{"formula": "Ta-Pt-Ag compound Ta6PtAg", "sg": "Pm-3, #200", "xc": "HSE12s+SOC", "remark": "doubtful: the average over energy may be far from the value at the Fermi level itself, and can even change the other way", "density of states within about 0.2 eV of the Fermi energy [states/eV per atom]": 0.906}
{"formula": "Ba-Zn-Cd compound Ba2ZnCd", "sg": "P4/mmm, #123", "case": "using the Ba2ZnIn cell parameters", "xc": "DFT-HSE06", "density of states within about 0.2 eV of the Fermi energy [states/eV per atom]": 0.683, "mean magnitude of the group velocity on the Fermi surface [10⁵ m/s]": 6.233}